Simulation summary

YInO3 (P63cm), gap: G0W0, wavelength: 450, height: 90 by MPB, on r²SCAN with the gap of G0W0@r²SCAN => minimum center-to-center spacing of two waveguides at a wavelength of 450 nm 879 nm
BaBi₃ (Pm3̄m, No. 221) by r²SCAN+rVV10 => formation enthalpy -0.6 eV per atom